Computed values

Compound	Case	Method	Remark	Lower limit of log10 of the uptake rate on Cu(111) over that on dried SiO2 (150 °C)	Lower limit of log10 of the uptake rate on Cu(111) over that on dried SiO2 (250 °C)	Lower limit of log10 of the uptake rate on Cu(111) over that on dried SiO2 (350 °C)	Upper limit of log10 of the uptake rate on Cu(111) over that on dried SiO2 (150 °C)	Upper limit of log10 of the uptake rate on Cu(111) over that on dried SiO2 (250 °C)	Upper limit of log10 of the uptake rate on Cu(111) over that on dried SiO2 (350 °C)
bare Cu(111) versus dried amorphous SiO2, with strained, exposed Si and 1.4 free OH per nm²	initial uptake of methoxo(methyl)bis(methylcyclopentadienyl)hafnium with no inhibitor, precursor at 10 Pa	transition-state theory on rev-vdW-DF2//r2SCAN+rVV10 (no better than guessing on published processes)	this method missed its lab check on sticking probabilities; first steps on ideal surfaces, not a film's selectivity; one patch of a glass that a learned potential made; the limits are for a further step that takes 1 s or no time; the slab has a lower form; this approach missed its lab check on selectivity; uptake on Cu(111) may be too high; uptake on dried SiO2 may be too high	-11.7	-10.2	-8.4	-3.4	-3.5	-2.8